Simulation summary

Y3ScO6 (space group R3) by r²SCAN+rVV10 → magnetization M 0.0 Bohr magnetons per atom
γ-tellurium dioxide (space group P212121) by r2SCAN → magnetization M 0.0 Bohr magnetons per atom
MoZn3 (space group Pm-3m) by r2SCAN → magnetization M 0.0 Bohr magnetons per atom
CaMgO2 (calcium magnesium oxide) (space group R-3m) by r2SCAN → magnetization M 0.0 Bohr magnetons per atom